Formula  Symmetry  Method  Result
YRuRhP2  I-4m2, no. 119  r2SCAN meta-GGA  states at the Fermi level 0.36 per eV per atom
Pb3O2(TeO3)  Cmc2_1, no. 36  HSE06 hybrid DFT  calculated band gap 3.3 eV
VRu3Ir  P2_1/m, no. 11  r2SCAN meta-GGA  calculated band gap 0.0 eV
C5H3Ag2N2O5V  P-1, no. 2  r2SCAN+rVV10 shifted to the HSE06 gap  refractive index at long wavelengths 2.03; electronic permittivity 4.13; refractive index at 589 nm 2.12; birefringence at long wavelengths 0.321; birefringence at 589 nm 0.376; Abbe number 14
RbAcCuO3  C2/m, no. 12  r2SCAN meta-GGA  calculated least direct gap 1.13 eV; calculated band gap with spin-orbit coupling 1.05 eV
Fe2NiIr6  P42/mnm  r2SCAN meta-GGA  calculated band gap with spin-orbit coupling 0.00 eV
ordered TlBr0.8Cl0.2  Immm, no. 71  r2SCAN+rVV10  calculated band gap 2.3 eV
Hf3N2  P-3m1  r2SCAN meta-GGA  reflectance (450 nm) 57 %; reflectance (550 nm) 52 %; reflectance (633 nm) 48 %; reflectance (650 nm) 49 %